- dissociation of adsorbed Hacac into adsorbed acac and H on Mo(110), Hacac: acetylacetone (enol), acac: acetylacetonate: harmonic transition-state theory on RPBE//rev-vdW-DF2 log10(k_f/s⁻¹) at 200 °C 9.5, log10(k_f/s⁻¹) at 300 °C 10.2, log10(k_f/s⁻¹) at 400 °C 10.8, lg(k_rev/s⁻¹) at 300 °C, site-normalised, unit coverages -2.1, log10 of the reactive sticking coefficient at 300 °C -3.9
- the reaction cyclo[CCHCH(O)CHCH]* → cyclo[CCCH(O)CHCH]* + H* on Ir(211): harmonic transition-state theory on rev-vdW-DF2 (remark: this method missed its lab check on barriers) log10(k_f/s⁻¹) at 200 °C 7.2, log10(k_f/s⁻¹) at 300 °C 8.3, log10(k_f/s⁻¹) at 400 °C 9.1, lg(k_rev/s⁻¹) at 300 °C, site-normalised, unit coverages 4.5
- dissociation of adsorbed cyclo[C(CH2CH3)CH2CH2CH2CH2CH] into cyclo[C(CH2CH3)CH2CH2CH2CHCH]* and H* on Ru(0001): harmonic transition-state theory on RPBE//rev-vdW-DF2 (remark: the reactant is unbound in this method, so this means little) log10(k_f/s⁻¹) at 200 °C 11.7, log10(k_f/s⁻¹) at 300 °C 11.9, log10(k_f/s⁻¹) at 400 °C 12.1
- reaction Rh(acac)(cod)* → Rh(CH3C(O)CHC(CH2)O)(cod)* + H* on Rh(111), acac: acetylacetonate, cod: 1,5-cyclooctadiene: harmonic transition-state theory on r²SCAN+rVV10//rev-vdW-DF2 (remark: the same calculation in rev-vdW-DF2 missed its lab check on barriers; the slab's lower magnetic state isn't used) log10(k_f/s⁻¹) at 200 °C 10.1, log10(k_f/s⁻¹) at 300 °C 10.6, log10(k_f/s⁻¹) at 400 °C 11.0, lg(k_rev/s⁻¹) at 300 °C, site-normalised, unit coverages 6.1, log10 of the reactive sticking coefficient at 300 °C 0.0
- I atom transfer from adsorbed SiFI2 to the Si-terminated C54-TiSi2(111) surface, leaving SiFI*: harmonic transition-state theory on RPBE//rev-vdW-DF2 log10(k_f/s⁻¹) at 200 °C 11.8, log10(k_f/s⁻¹) at 300 °C 11.9, log10(k_f/s⁻¹) at 400 °C 12.0, lg(k_rev/s⁻¹) at 300 °C, site-normalised, unit coverages 10.6
- step HI* + Cl* → HCl* + I* on the (111) facet of Cu: harmonic transition-state theory on optB88-vdW//rev-vdW-DF2 (remark: the same calculation in rev-vdW-DF2 missed its lab check on barriers; no saddle, as the path falls straight to the products) log10 of the forward rate coefficient in s⁻¹ per surface site at 200 °C, for unit coverages of the reactants 12.8, log10 of the forward rate coefficient in s⁻¹ per surface site at 300 °C, for unit coverages of the reactants 12.6, log10 of the forward rate coefficient in s⁻¹ per surface site at 400 °C, for unit coverages of the reactants 12.4, lg(k_rev/s⁻¹) at 300 °C, site-normalised, unit coverages 8.0
- AlH(CH3)2F* + TiF3* ⟶ Ti(CH3)F3* + AlH(CH3)F* step at the Al-terminated γ-TiAl (110) slab: harmonic transition-state theory on optB88-vdW//rev-vdW-DF2 (remark: the same calculation in rev-vdW-DF2 missed its lab check on barriers; the barrier may be too low, as DFT didn't follow the whole path) log10 of the forward rate coefficient in s⁻¹ per surface site at 200 °C, for unit coverages of the reactants 5.5, log10 of the forward rate coefficient in s⁻¹ per surface site at 300 °C, for unit coverages of the reactants 6.4, log10 of the forward rate coefficient in s⁻¹ per surface site at 400 °C, for unit coverages of the reactants 7.0, lg(k_rev/s⁻¹) at 300 °C, site-normalised, unit coverages 2.7